Calculated properties

TiHfPb$_{2}$O$_{6}$ (P4mm) by PBEsol (remark: doubtful) → electron effective mass 0.80 m_e
GaInNSb (R3m), -1.6% strain applied along the [0001] axis by r2SCAN (remark: doubtful) → mean Fermi velocity 4.847 10⁵ m/s
SnSSe (Cm), +0.8% biaxial strain parallel to (001) by PBE+D3(BJ) → lattice constant a 13.11 Å, lattice constant b 7.566 Å, lattice constant c 5.871 Å, density 5.244 g/cm³, mean distance to the nearest neighbour 2.646 Å, shortest distance from S to its first shell of neighbours 2.604 Å
BaPbTi2O6 (Pmm2), -1.5% biaxial strain in the (001) plane by PBE → hole mass (harmonic mean over directions) 0.847 m_e
ScAgCs$_{2}$Cl$_{6}$ (P4/mmm), +0.75% biaxial strain parallel to (001) by PBEsol → lattice constant a 5.140 Å, density 3.660 g/cm³, mean distance to the nearest neighbour 2.698 Å, shortest distance from Sc to its first shell of neighbours 2.397 Å, longest distance from Sc to its first shell of neighbours 2.570 Å, strain normal to the (001) plane -0.560 %
SnAlSr (P$\bar{6}$m2), same cell size and shape as SrAlGe by r2SCAN (remark: without LO-TO splitting) → highest zone-center phonon 424 cm-1
Ga$_{2}$LuYO$_{6}$ (I$\bar{4}$2m) by PBE → formation energy -2.6 eV/atom
delafossite AgLuO$_{2}$ (R$\bar{3}$m), +1% strain applied along the [11$\bar{2}$0] axis by PET-OMat-S (machine-learned potential) → volume 16 Å³/atom
ordered Mg$_{0.5}$Zn$_{0.5}$Te (P3m1) by PBE+U → calculated band gap 1.5 eV
AgBF$_{4}$ (Cmcm), same cell size and shape as NaBF$_{4}$ by PBEsol → mean distance to the nearest neighbour 1.569 Å, mean distance from the Ag site to its 8 nearest neighbours 2.479 Å
ordered Nb$_{0.5}$Ta$_{0.5}$W (P4/mmm) by PBEsol → lowest optical phonon at the zone centre (negative if imaginary) 142.7 cm⁻¹
Pb$_{3}$PtSe$_{3}$Te (P4/mmm) by PET-MAD-S 1.6 (machine-learned potential) (remark: without LO-TO splitting) → highest zone-center phonon 129 cm-1